Simulation summary

compound	system	theory	remark	total electron-impact ionization cross section at 10 eV [Å²]	total electron-impact ionization cross section at 12 eV [Å²]	total electron-impact ionization cross section at 15 eV [Å²]	total electron-impact ionization cross section at 20 eV [Å²]	total electron-impact ionization cross section at 30 eV [Å²]	total electron-impact ionization cross section at 50 eV [Å²]
gaseous Zr(GeH3)(NMe2)3	name: tris(dimethylamido)(germyl)zirconium	binary-encounter-Bethe (BEB) theory on G0W0 levels//ωB97X-D3(BJ)	not checked against measurements	1.27	3.44	7.59	15.8	27.0	35.4